Calculations on Ta on Ga's site in zinc-blende GaSb (F-43m) (neutral, 2 unpaired electrons) with GGA-PBEsol (remark: the host's gap nearly or wholly closes in this functional; sensitive to a small gap between the defect's levels) yield a Ta self-force constant (same in all directions) of 13.2 eV/Å².